{"formula": "NiFe", "sg": "C2/m", "xc": "PBE", "density of states N(E) averaged over approximately EF ± 0.2 eV [states/eV per atom]": 0.904, "mean Fermi velocity ⟨vF⟩ [10⁵ m/s]": 2.726, "spin polarization near the Fermi level [%]": -59.73, "largest on-site spin moment [μ_B]": 2.520, "experimental value": "Fe0.5Ni0.5 (alloy, Fm-3m): ordered moment = 2.54 μB (single crystal, for Fe, 300 K, disordered, neutron scattering)"}
{"formula": "MnCo", "sg": "P-6m2", "xc": "WC", "density of states N(E) averaged over approximately EF ± 0.2 eV [states/eV per atom]": 1.271, "mean Fermi velocity ⟨vF⟩ [10⁵ m/s]": 3.225}
{"formula": "NiCu", "case": "(11-20)-oriented film, thickness ≈ 7 Å, indexed as {110} in the underlying cubic cell, Ru substituted for the outermost Cu", "xc": "LDA", "density of states N(E) averaged over approximately EF ± 0.2 eV [states/eV per atom]": 1.446, "spin polarization near the Fermi level [%]": -34.92, "largest on-site spin moment [μ_B]": 1.322}
{"formula": "Ti₂CrN₃", "sg": "Immm", "case": "(010)-oriented surface, slab thickness = 8.4 Å", "xc": "PBEsol", "density of states N(E) averaged over approximately EF ± 0.2 eV [states/eV per atom]": 0.375, "spin polarization near the Fermi level [%]": -21.55, "largest on-site spin moment [μ_B]": 2.755}
{"formula": "Ta₂TiC₃", "sg": "P-3m1", "case": "(10-10)-oriented surface, slab thickness = 8.1 Å", "xc": "PBEsol", "density of states N(E) averaged over approximately EF ± 0.2 eV [states/eV per atom]": 0.383}
{"formula": "fcc metallic silver", "case": "(111)-oriented surface, slab thickness = 9.6 Å", "xc": "PBE", "density of states N(E) averaged over approximately EF ± 0.2 eV [states/eV per atom]": 0.309}
{"formula": "TaN (tantalum(III) nitride)", "case": "(10-10)-oriented film, thickness ~7 Å, V replacing the outermost Ta atoms", "xc": "r2SCAN+SOC", "density of states N(E) averaged over approximately EF ± 0.2 eV [states/eV per atom]": 0.489}
{"formula": "HfMoSi", "sg": "Pnma", "case": "(010) surface, 6.9 Å film", "xc": "PBEsol", "density of states N(E) averaged over approximately EF ± 0.2 eV [states/eV per atom]": 0.591}
{"formula": "CaIn", "sg": "I4/mmm", "case": "(100)-oriented surface, slab thickness = 7.3 Å", "xc": "PBEsol", "density of states N(E) averaged over approximately EF ± 0.2 eV [states/eV per atom]": 0.773}
{"formula": "TiSb2", "sg": "I4/mcm", "case": "(101) surface, 4.3 Å film", "xc": "LDA", "density of states N(E) averaged over approximately EF ± 0.2 eV [states/eV per atom]": 0.982}
{"formula": "Zr₂BC", "sg": "R-3m", "case": "(10-10)-oriented surface, slab thickness = 5.8 Å", "xc": "WC", "density of states N(E) averaged over approximately EF ± 0.2 eV [states/eV per atom]": 0.693}
{"formula": "MoSi₂ (moly disilicide)", "case": "(001)-oriented film, thickness ~8 Å, As replacing the outermost Si atoms", "xc": "rSCAN", "density of states N(E) averaged over approximately EF ± 0.2 eV [states/eV per atom]": 0.621}
{"formula": "Sc3Al", "sg": "P63/mmc", "xc": "PBEsol", "density of states N(E) averaged over approximately EF ± 0.2 eV [states/eV per atom]": 1.505}
{"formula": "Bi (elemental bismuth)", "case": "(0001)-oriented film, approximately 8 Å thick", "xc": "PBEsol", "density of states N(E) averaged over approximately EF ± 0.2 eV [states/eV per atom]": 0.127}
{"formula": "RuNiSi₄", "sg": "P4/mmm", "case": "(101)-oriented surface, slab thickness = 9.6 Å", "xc": "PBE", "density of states N(E) averaged over approximately EF ± 0.2 eV [states/eV per atom]": 0.496}
{"formula": "WGeSi", "sg": "I4mm", "xc": "LDA", "density of states N(E) averaged over approximately EF ± 0.2 eV [states/eV per atom]": 0.169, "mean Fermi velocity ⟨vF⟩ [10⁵ m/s]": 4.937}
{"formula": "delta′-dititanium nitride", "case": "(001)-oriented surface, slab thickness = 11.1 Å", "xc": "LDA", "density of states N(E) averaged over approximately EF ± 0.2 eV [states/eV per atom]": 0.613}
{"formula": "ordered Mg₀.₅Zn₀.₅Se", "sg": "P4/mmm", "xc": "r²SCAN", "remark": "doubtful", "density of states N(E) averaged over approximately EF ± 0.2 eV [states/eV per atom]": 0.072}
{"formula": "MoNi4", "sg": "I4/m", "case": "(110) surface, 12.2 Å film", "xc": "WC", "density of states N(E) averaged over approximately EF ± 0.2 eV [states/eV per atom]": 1.178}
{"formula": "Ni₃Cd₂Sn₂", "sg": "C2/m", "case": "(110)-oriented surface, slab thickness = 3.9 Å", "xc": "LDA", "density of states N(E) averaged over approximately EF ± 0.2 eV [states/eV per atom]": 0.714}
{"formula": "bcc molybdenum", "case": "(001)-oriented surface, slab thickness = 9.4 Å", "xc": "r²SCAN", "density of states N(E) averaged over approximately EF ± 0.2 eV [states/eV per atom]": 0.957}
{"formula": "V₂MnFe", "sg": "P4/mmm", "case": "(110)-oriented surface, slab thickness = 4.0 Å", "xc": "r²SCAN", "remark": "doubtful", "density of states N(E) averaged over approximately EF ± 0.2 eV [states/eV per atom]": 0.908}
{"formula": "AgPd₂AuSn₂", "sg": "P-3m1", "case": "(10-10)-oriented surface, slab thickness = 4.0 Å", "xc": "LDA", "density of states N(E) averaged over approximately EF ± 0.2 eV [states/eV per atom]": 0.476}
{"formula": "Ta₂SiS₂", "sg": "R-3m", "xc": "LDA", "density of states N(E) averaged over approximately EF ± 0.2 eV [states/eV per atom]": 0.361}